First-principles data

When InAl5Sb6 (space group Pm) is calculated with r²SCAN, the a-axis lattice constant is 7.643 angstrom, the length of lattice vector b is 4.411 angstrom and the length of lattice vector c is 10.80 angstrom.